Simulation summary

Q: What does PBEsol (partly with r²SCAN force constants) + T-matrix and Boltzmann transport give for Ni on C's site in 4H-SiC (space group P63mc) (4H polytype, quasi-cubic (k) C site, neutral, 1e20 defects/cm³, 300 K, relaxation-time approximation) (remark: the same calculation in r2SCAN missed its lab check; from a small supercell, whose images affect the defect strongly)?
A: The upper cutoff frequency for 50% of the cumulative phonon thermal conductivity is 2.3 THz and the phonon mean free path at 50% cumulative thermal conductivity is 920 nm.

Q: What does PBEsol (partly with r²SCAN force constants) + T-matrix and Boltzmann transport give for an As substitutional on Al (AsAl) in AlN (defect charge +2, conc. 1E20 cm-3, temp. 300 K, relaxation-time approx., w/o free-carrier scattering) (remark: the same calculation in r2SCAN missed its lab check on dopants that give free carriers; the defect's scattering is probably a little low)?
A: The upper cutoff frequency for 50% of the cumulative phonon thermal conductivity is 3.6 THz and the phonon mean free path at 50% cumulative thermal conductivity is 350 nm.